Computed values

Task: estimate the rVV10 result for Br substituting for Se (3-fold site) in Sb6Se4Te5 (C2/m) (1 in 12).
Answer: a 20.21 Å, unit-cell edge length b 4.331 Å, lattice parameter c 14.05 Å, doped-site bond distance d_avg, averaged over the 3 nearest neighbours 3.169 Å and volume change per atom 1.196 %

Task: estimate the DFT-r2SCAN result for BaHfAu2Ga2 (P-6m2).
Answer: a 4.476 Å, lattice parameter c 7.894 Å, mass density 10.30 g cm⁻³, mean nearest-neighbour distance 2.807 Å and shortest interatomic distance 2.586 Å

Task: estimate the DFT-r2SCAN result for Sc4SnC2Se (P-6m2).
Answer: a 3.443 Å, lattice parameter c 13.56 Å, mass density 4.792 g cm⁻³, mean nearest-neighbour distance 2.480 Å and shortest interatomic distance 2.311 Å

Q: What does DFT-r2SCAN give for Ba substituting for K in Rb3KAg2Sb2 (Pm) (1 in 4)?
A: The a is 6.662 Å, the unit-cell edge length b is 6.470 Å, the lattice parameter c is 7.133 Å, the doped-site bond distance d_avg, averaged over the 15 nearest neighbours is 4.042 Å and the volume change per atom is 0.196 %.